DFT results

## In4PN3 in P-43m
PBE+D3(BJ) results
calculated band gap: 0.00 eV

## anatase TiO2 in I41/amd
GLLB-SC results
calculated band gap: 4.22 eV
experimental value: band gap 3.2 eV (anatase)

## MoSeTe in No. 8, nanosheet, 2 layers
HSE06@PBE results
calculated band gap: 1.28 eV

## SiSn(0001) slab in No. 187, 7.0 Å film, hydrogen-capped
HSE06@PBE results
calculated band gap: 1.05 eV